Calculated properties

bcc elemental tantalum, substitutional Sc dopant, substitution level 1/32 by DFT-PBEsol → substitution energy 0.80 eV